| crystal | space group | method | remark | net spin moment [μB/atom] |
|---|---|---|---|---|
| hexagonal NaNd3Te4 | P6_3/mmc | r2SCAN+rVV10 | 4f moments left out | 0.00 |